Simulation summary

| compound | case | method | remark | result |
|---|---|---|---|---|
| α-cristobalite SiO$_2$(101) with 4.9 F atoms per nm² | ligand transfer F* + AlCl(CH3)2 → CH3* + AlFCl(CH3), which hands CH3 to a top Si atom (originally bonded to 3 O and 1 F), 1.63 nm² cell | transition-state theory on RPBE//r²SCAN+rVV10 | r2SCAN+rVV10 missed its lab check on barriers; a higher saddle may lie on the way | log10(rate/s⁻¹) per free site, from the gas at 1 Torr and 150 °C -15.2; log10(rate/s⁻¹) per free site, from the gas at 1 Torr and 250 °C -12.4; log10(rate/s⁻¹) per free site, from the gas at 1 Torr and 350 °C -10.6 |
| gaseous B(SH)2 | name: bis(sulfanyl)boron | binary-encounter-Bethe (BEB) theory on Hartree-Fock orbitals with an ωB97M-V threshold | not checked against measurements | total electron-impact ionization cross section at 50 eV 9.62 Å²; total electron-impact ionization cross section at 70 eV 9.76 Å²; total electron-impact ionization cross section at 100 eV 9.13 Å²; total electron-impact ionization cross section at 200 eV 6.83 Å²; total electron-impact ionization cross section at 500 eV 3.82 Å²; total electron-impact ionization cross section at 1000 eV 2.27 Å² |